double perovskite Ca2InNbO6 by r2SCAN → net magnetic moment μ 0.00 μ_B/atom
RbTl3(TeO3)2 (P6_3/m) by r2SCAN+rVV10 → net magnetic moment μ 0.00 μ_B/atom
ordered CuAlSe1.5S0.5 (C2) by r2SCAN → electronic dielectric constant 6.71, lowest zone-center optical phonon frequency 66 cm^-1, highest Γ-point phonon frequency including LO–TO splitting 447 cm^-1
Li2ZnGe (P6_3/mmc) by linear response in PBEsol → electron-phonon coupling parameter λel-ph 0.20
SrSb2O2S2 (C2/m) by r2SCAN+rVV10 → mean atomic volume 21.8 Å^3/atom
SrNb2V2O11 (Cm) by r2SCAN → density 3.86 g/cm³, E_hull (compound itself excluded from the hull) -2 meV per atom, energy of cohesion 6.32 eV per atom
C15 YFe2 by r2SCAN → max. atomic moment 2.58 Bohr magnetons, saturation magnetization 0.86 T, magnitude of the spin polarisation P at the Fermi energy 75 %, ferromagnetic stabilization energy relative to the lowest competing magnetic order 54 meV per magnetic atom; vs observed: ordered moment = 1.77 μB (MgCu2 type, for Fe), saturation moment per atom = 0.967 μB (0 K)
Rb2GeI2Br2 (Fmm2) by r2SCAN → electronic dielectric constant 4.79
CsInSiF6 (P3m1) by r2SCAN+rVV10 → mean atomic volume 16.7 Å^3/atom
PbBiTe4 (P-3m1) by r2SCAN+rVV10 → mean atomic volume 34.3 Å^3/atom
SrCuSbF (P4/nmm) by r2SCAN+rVV10 → net magnetic moment μ 0.00 μ_B/atom
BiGeAsO6 (P312) by r2SCAN → Fröhlich electron–LO-phonon coupling constant α for the conduction band 1.84, Fröhlich polaron binding energy for electrons 111.2 meV, hole Fröhlich coupling constant α 2.16, binding energy of the large hole polaron 132.2 meV, mean longitudinal optical phonon energy ħω_LO 59 meV, optical dielectric constant entering the Fröhlich polaron model 4.67
Hf4N5 (C2/m) by r2SCAN, from the optical spectrum → plasma frequency of the conduction electrons 3.19 eV
HgAs2O6 (P-31m) by r2SCAN+rVV10 → m*_DOS,e 0.23 m_0, minimum directional electron effective mass 0.23 m_0, largest principal value of the conduction-band effective mass tensor 0.24 m_0, energy of the next band above the CBM at the same k-point, relative to the CBM 3.97 eV, DOS effective mass md* for holes 6.87 m_0, hole effective mass in the lightest direction 0.73 m_0
ordered Na0.25Li0.75I (Pca2_1) by r2SCAN+rVV10 → maximum longitudinal piezoelectric stress coefficient 0.32 C/m², maximum longitudinal piezoelectric coefficient d33 39.8 pC/N, maximum longitudinal piezoelectric voltage coefficient 658.0 mV m/N, max. piezoelectric shear coefficient d_shear 49.2 pC/N, piezoelectric d coefficient for hydrostatic loading 4.3 pC/N, maximum thickness-extensional electromechanical coupling k_t² 10.6 %
SrZrAs (I4/mmm) by r2SCAN+rVV10 → net magnetic moment μ 0.00 μ_B/atom